Computed values

formula, space group, method, result
Mo9Se11, P63/m, r²SCAN, closest Mo–Se contact distance 2.52 angstrom
monoclinic BaFeAs2O8, C2/m, r2SCAN+U, closest As–O contact distance 1.66 angstrom; closest Fe–O contact distance 1.82 angstrom; closest Ba–O contact distance 2.72 angstrom
Ag2GeS3, Cc, r²SCAN, closest Ge–S contact distance 2.17 angstrom; closest Ag–S contact distance 2.51 angstrom
trigonal Bi3Mn4O15N, P312, r2SCAN+U+rVV10, closest N–O contact distance 1.25 angstrom; closest Mn–O contact distance 1.85 angstrom; closest Bi–O contact distance 2.12 angstrom